Computed values

With r²SCAN, we obtain for Na2Ir3O9 (sodium iridium oxide) in Cmcm, no. 63 a maximum local moment m_max of 0.33 Bohr magnetons, a volume magnetization μ_0M of 0.00 T, an absolute spin polarisation at the Fermi level of 0.00 % and a ferromagnetic stabilization energy relative to the lowest competing magnetic order of -5 meV per magnetic atom.
In experiments on CaMn2O4 (orthorhombic, Pbcm), the ordered moment is 3.6 μB (for Mn, 4.2 K). With r²SCAN+U, we obtain for CaMn2O4 (calcium manganese oxide) in Fddd, no. 70 a maximum local moment m_max of 3.30 Bohr magnetons, a volume magnetization μ_0M of 0.00 T and a ferromagnetic stabilization energy relative to the lowest competing magnetic order of -52.4 meV per magnetic atom.
Calculations on U2AlC (uranium aluminum carbide) in P6_3/mmc, no. 194 with r²SCAN yield a maximum local moment m_max of 1.11 Bohr magnetons, a volume magnetization μ_0M of 0.00 T, an absolute spin polarisation at the Fermi level of 0.00 % and a ferromagnetic stabilization energy relative to the lowest competing magnetic order of -13 meV per magnetic atom.
With HSE06, we obtain for CuHg8Cd7O16 in C2/m (remark: the magnetic order is undecided) a maximum local moment m_max of 0.77 Bohr magnetons and a volume magnetization μ_0M of 0.00 T.
Calculations on VSiO(PO4)2 in P-1 with r²SCAN yield a maximum local moment m_max of 0.70 Bohr magnetons, a volume magnetization μ_0M of 0.00 T and a ferromagnetic stabilization energy relative to the lowest competing magnetic order of -1 meV per magnetic atom.
With r²SCAN, we obtain for MgFeRh2 in Fm-3m a maximum local moment m_max of 3.42 Bohr magnetons, a volume magnetization μ_0M of 0.92 T, an absolute spin polarisation at the Fermi level of 3 % and a ferromagnetic stabilization energy relative to the lowest competing magnetic order of 193 meV per magnetic atom.
Calculations on V3WO10 (vanadium tungsten oxide) in Pm, no. 6 with r²SCAN (remark: the magnetic order is undecided) yield a maximum local moment m_max of 0.33 Bohr magnetons, a volume magnetization μ_0M of 0.00 T, an absolute spin polarisation at the Fermi level of 0.00 % and a ferromagnetic stabilization energy relative to the lowest competing magnetic order of -3 meV per magnetic atom.
With r²SCAN, we obtain for MgCoIr intermetallic in Cmcm, no. 63 a maximum local moment m_max of 1.82 Bohr magnetons, a volume magnetization μ_0M of 0.00 T, an absolute spin polarisation at the Fermi level of 0.00 % and a ferromagnetic stabilization energy relative to the lowest competing magnetic order of -20.5 meV per magnetic atom.
Calculations on LiWIn26P26 in Cm with r²SCAN yield a maximum local moment m_max of 0.21 Bohr magnetons, a volume magnetization μ_0M of 0.00 T and a ferromagnetic stabilization energy relative to the lowest competing magnetic order of -10 meV per magnetic atom.
With r²SCAN, we obtain for Fe3NiGe6 (iron nickel germanide) in P-4c2, no. 116 a maximum local moment m_max of 1.83 Bohr magnetons, a volume magnetization μ_0M of 0.16 T and an absolute spin polarisation at the Fermi level of 99 %.
Calculations on Cu2NiTcO4 (copper nickel technetium oxide) in P-1, no. 2 with r²SCAN+U yield a maximum local moment m_max of 1.66 Bohr magnetons, a volume magnetization μ_0M of 0.00 T and a ferromagnetic stabilization energy relative to the lowest competing magnetic order of -100 meV per magnetic atom.
With r²SCAN, we obtain for Li2MgFe2Ti5N10 in Cm a maximum local moment m_max of 3.62 Bohr magnetons, a volume magnetization μ_0M of 0.00 T, an absolute spin polarisation at the Fermi level of 0.00 % and a ferromagnetic stabilization energy relative to the lowest competing magnetic order of -67 meV per magnetic atom.
With r²SCAN, we obtain for YCo3Ga2 in Cmmm a maximum local moment m_max of 1.53 Bohr magnetons, a volume magnetization μ_0M of 0.00 T, an absolute spin polarisation at the Fermi level of 0.00 % and a ferromagnetic stabilization energy relative to the lowest competing magnetic order of -16 meV per magnetic atom.
Calculations on MoSn15Ge16Si31As in P1 with r²SCANh (remark: the magnetic order is undecided) yield a maximum local moment m_max of 1.78 Bohr magnetons and a volume magnetization μ_0M of 0.02 T.
With HSE06, we obtain for CuHf2V6O18 (copper hafnium vanadium oxide) in P-1, no. 2 a maximum local moment m_max of 0.74 Bohr magnetons and a volume magnetization μ_0M of 0.00 T.
Calculations on Sc2Mn3Te3O18 in R32, no. 155 with r²SCAN+rVV10 (remark: the magnetic order is undecided) yield a maximum local moment m_max of 2.41 Bohr magnetons, a volume magnetization μ_0M of 0.12 T and a ferromagnetic stabilization energy relative to the lowest competing magnetic order of -5 meV per magnetic atom.
Calculations on Pd38Zn6As (palladium zinc arsenide) in Amm2, no. 38 with r²SCAN (remark: the magnetic order is undecided) yield a maximum local moment m_max of 0.40 Bohr magnetons, a volume magnetization μ_0M of 0.10 T and an absolute spin polarisation at the Fermi level of 35 %.
Calculations on Zn13TiO14 in P1 with r²SCAN (remark: the magnetic order is undecided) yield a maximum local moment m_max of 0.66 Bohr magnetons, a volume magnetization μ_0M of 0.04 T, an absolute spin polarisation at the Fermi level of 11 % and a ferromagnetic stabilization energy relative to the lowest competing magnetic order of 0.0 meV per magnetic atom.
Calculations on Mn8CoNiPt6 intermetallic in P4_2/mcm, no. 132 with r²SCAN yield a maximum local moment m_max of 4.02 Bohr magnetons, a volume magnetization μ_0M of 0.28 T, an absolute spin polarisation at the Fermi level of 35 % and a ferromagnetic stabilization energy relative to the lowest competing magnetic order of -49 meV per magnetic atom.
With r²SCAN, we obtain for ScW2Mo intermetallic in P4/nmm, no. 129 (remark: the magnetic order is undecided) a maximum local moment m_max of 0.49 Bohr magnetons, a volume magnetization μ_0M of 0.00 T, an absolute spin polarisation at the Fermi level of 0.00 % and a ferromagnetic stabilization energy relative to the lowest competing magnetic order of 0.0 meV per magnetic atom.
As measured, YBa2Cu3O6.25 (alloy, P4/mmm) has an ordered moment of 0.45 μB (single crystal, for Cu, in the basal plane, plane Cu2 site, saturation value, neutron diffraction). With r²SCAN, we obtain for Ba8Y4Cu12O25 (barium yttrium copper oxide) in Pmmm, no. 47 a maximum local moment m_max of 0.49 Bohr magnetons and a ferromagnetic stabilization energy relative to the lowest competing magnetic order of -50 meV per magnetic atom.
With r²SCAN, we obtain for Sc2Ti2C3 (scandium titanium carbide) in C2/m, no. 12 (remark: the magnetic order is undecided) a maximum local moment m_max of 0.04 Bohr magnetons, a volume magnetization μ_0M of 0.05 T and an absolute spin polarisation at the Fermi level of 27 %.
With r²SCAN+U, we obtain for Cs4VMo3(SO4)8 in P-3 (remark: the magnetic order is undecided) a maximum local moment m_max of 1.80 Bohr magnetons, a volume magnetization μ_0M of 0.17 T and a ferromagnetic stabilization energy relative to the lowest competing magnetic order of 0.0 meV per magnetic atom.
With r²SCAN0, we obtain for NaCa6GdF16 (sodium calcium gadolinium fluoride) in P-6m2, no. 187 (remark: the magnetic order is undecided) a maximum local moment m_max of 6.91 Bohr magnetons and a volume magnetization μ_0M of 0.28 T.